compound, symmetry, case, theory, remark, result, measured
CuPt-ordered GaP0.5As0.5, -, -, GFN1-xTB (tight binding), -, volume 23.2 Å³/atom, -
MoN4Nb3, "Pmm2, no. 25", "neutral v_Nb (site 3 of 3), 32-atom cell", GGA-PBE, -, density of states within about 0.4 eV of the Fermi level 0.256 states/eV per atom, -
Cd2V2O7, C2/m, "(110) surface, 16.3 Å film", GGA-PBEsol, -, surface energy 0.46 J/m2, -
BaGe5(110), "Imma, no. 74", 8.4 Å film, GGA-PBEsol, -, work function 4.03 eV, -
CsH2NaO2, "Pm, no. 6", "neutral Na_i, 48-atom cell, from the pure elements", GGA-PBE, -, formation energy 0.47 eV, -
BiScTe3, Cm, -, DFT-LDA, -, calculated band gap 0.41 eV, -
ordered Sn0.5Si0.25Ge0.25, "Imm2, no. 44", -, GGA-PBE, -, volume 28.8 Å³/atom, -
Zr2Ta3, R-3m, -, GGA-PBEsol, -, lattice constant a 4.755 Å; lattice constant c 14.64 Å; density 12.60 g/cm³; mean distance to the nearest neighbour 2.865 Å; shortest distance between two atoms 2.854 Å, -
Br3CsCu2, "Cmcm, no. 63", "neutral v_Cs, 24-atom cell, from the pure elements", GGA-PBE, -, formation energy 3.14 eV, -
CrN4Ti3, "Pm-3m, no. 221", -, LAK, -, density of states within about 0.4 eV of the Fermi level 0.402 states/eV per atom; spin polarisation near the Fermi level -2.25 %; largest spin moment on one atom 2.667 μB, -
brookite O2Ti(010), -, 9.3 Å film, rigid-ion Morse (force field), -, surface energy 2.01 J/m2, "O2Ti (brookite, Pbca): mean surface energy 1 J/m² (calorimetry)"
I2Mg, -, ultrathin sheet, PBE+D3(BJ), -, electron affinity 2.60 eV, -
AsNaSr, "P-62m, no. 189", "neutral v_As (next to 6 Na and 3 Sr), 27-atom cell", HSE06+D3(BJ), doubtful, net spin moment of the cell 1 μB, -
N2WZr(11-20), "P-6m2, no. 187", 3.6 Å film, r2SCAN+rVV10, doubtful: it includes the strain energy of another functional's geometry, surface energy 1.61 J/m2, -
H6Na2O6Sn, "R-3, no. 148", "ultrathin sheet, 2 layers", DFT-LDA, doubtful: it includes the strain energy of another functional's geometry, cleavage energy 0.51 J/m2, -
Li2GeO3, Cmc21, "(100) surface, 14.5 Å film", GGA-PBEsol, -, ionization potential 6.14 eV, -
Bi3SbSe6, -, "neutral Se vacancy (site 1 of 6) in a sheet, 20-atom cell", PBE+D3(BJ), -, calculated widest gap near the Fermi level 0.516 eV; calculated gap between filled and empty levels 0.516 eV, -
AgO4Re(001), "I4_1/a, no. 88", 5.7 Å film, GGA-PBEsol, -, ionization potential 7.04 eV, -
CoFeO4, "P2/m, no. 10", "ultrathin sheet, 1 layer", PBE+D3(BJ), -, mean distance to the nearest neighbour 1.876 Å; height between the outermost atoms 1.942 Å; lattice constant a 2.808 Å; lattice constant b 4.857 Å, -
Sb2Te3, R-3m, -, PBE+D3(BJ), -, lattice constant a 4.265 Å; lattice constant c 29.74 Å, "a = 4.275, c = 30.49 Å (300 K)"
WAu3, Fm-3m, -, r²SCAN, -, volume 17.0 Å³/atom, -
Co2Fe2Mn(001), "C2/m, no. 12", 4.4 Å film, GGA-PBEsol, -, magnetic moment 2.16 μB/atom, -
marcasite FeTe2, Pnnm, "(010) surface, 18.5 Å film", r²SCAN, doubtful, density of states within about 0.2 eV of the Fermi level 0.319 states/eV per atom, -
ordered ZnSe0.25Te0.75, "Amm2, no. 38", "neutral Te_Se, 32-atom cell", r²SCAN, -, mean outward shift of the defect site's first shell of neighbours 0.133 Å; largest shift of a host atom 0.152 Å, -
GaAlP2, P-4m2, "neutral P vacancy, 32-atom cell", revPBE+D3(BJ), doubtful, net spin moment of the cell 0.467 μB; largest spin moment on one atom 0.096 μB, -
Br2Cl3Cs3IRb3, "Cmm2, no. 35", -, HSE, -, calculated widest gap near the Fermi level 5.437 eV; calculated gap between filled and empty levels 5.437 eV, -
1T-CrTe2, "P-3m1, no. 164", "ultrathin sheet, 4 layers", r2SCAN+rVV10, -, magnetic moment 0.85 μB/atom, -
SnSSe, P3m1, "In substituting for Sn (site 5 of 5), 20% In", r2SCAN+D3(BJ), -, lattice constant a 3.725 Å; lattice constant c 30.56 Å; mean distance from the doped site to its 6 nearest neighbours 2.724 Å; change in volume per atom -0.465 %, -
In2O3, C2/m, "(001) surface, 19.8 Å film", GGA-PBEsol, -, ionization potential 6.55 eV, In2O3 (Ia-3): ionisation energy 8.15 eV
AsIZn2, "P3m1, no. 156", -, HSE06@PBE, -, calculated smallest direct gap 1.184 eV, -
In2TeSe, R3m, -, PBE+D3, doubtful: it includes the strain energy of another functional's geometry, formation energy -0.42 eV/atom, -
Nb, -, -, vdW-DF-cx, -, bulk modulus 185 GPa, "bulk modulus 171 GPa (isothermal, diamond anvil cell XRD)"